compound  system  theory  remark  shortest H(adsorbate)-W(surface) bond length [angstrom]
AlEt3 adsorbed on W(110), with half a layer of O in threefold hollows (2×1)  molecular adsorption, coverage 0.88 nm⁻²  rev-vdW-DF2  at best metastable, as a reacted form is lower in r2SCAN+rVV10  1.97